First-principles data

With HSE06, we obtain for Pb_In (site 8 of 8) in ordered InP0.125As0.75Sb0.125 (Cm) (1 in 16) a calculated energy gap between occupied and unoccupied states of 0.000 eV.
Calculations on the (110) surface of HfO6V2 (C2/m) (12.9 Å film) with HISS yield a calculated band gap of 3.99 eV.
Calculations on CuPAsN (C2) with PET-MAD-S 1.6 (machine-learned potential) yield a V/N of 14.7 Å3/atom.
With MACE-MPA-0 (machine-learned potential), we obtain for CoPdPt2 (P4/mmm) an elastic stiffness c44 of 104.7 GPa, a Poisson's ratio (Hill) of 0.336, a longitudinal sound speed in the polycrystalline material of 4.615 km/s, a polycrystalline transverse sound velocity of 2.295 km/s and a Debye temperature from elastic wave velocities of 314.2 K.
With r2SCAN, we obtain for Ag2Ir13Ta12 (Cm) (close pair) (remark: doubtful: the cells may differ in a second way, such as a distortion that only some of them made, so their differences needn't come from the stated change) a binding energy E_b of the defect pair (negative for attraction) of -0.240 eV.
Calculations on V_Si^{0} (site 7 of 14) in ordered Ge0.125Si0.875 (R3m) (48-atom cell, Ge-rich) with r2SCAN (remark: doubtful: a label or description may not fit the structure that was computed) yield a formation energy of 3.17 eV.
With r2SCAN, we obtain for the (100) surface of Ni2ScZr2 (P4/mbm) (7.3 Å film) a mean nearest-neighbour distance of 2.533 Å, a film thickness measured between the outermost atomic centers of 5.543 Å and a smallest interatomic separation of 2.444 Å.
Calculations on Mo_W in Rh9Sc2W (P4/mmm) (1 in 4) with LDA (remark: doubtful: it includes the strain energy of another functional's geometry) yield an energy of substitution of 0.15 eV.
Calculations on Rh_V^{0} in AlRh9V2 (P4/mmm) (48-atom cell, from the pure elements) with HSE06 (remark: doubtful: it includes the strain energy of another functional's geometry) yield a formation energy of 2.37 eV.
Calculations on Cu_i^{0} in ordered Hf0.5Zr0.5SnS4 (P2/m) (24-atom cell, from the pure elements) with PET-OMat-S+D3(BJ) (machine-learned potential) yield a formation energy of -0.38 eV.
Calculations on C8Hf2Nb5Sc (P1) (close pair) with HSE06 (remark: doubtful: it includes the strain energy of another functional's geometry) yield a binding energy E_b of the defect pair (negative for attraction) of -0.095 eV.
Calculations on Al4RhRu3 (P4/mmm) with PBEsol (remark: doubtful) yield a N(E) within ~0.4 eV of E_F of 0.578 states/eV per atom.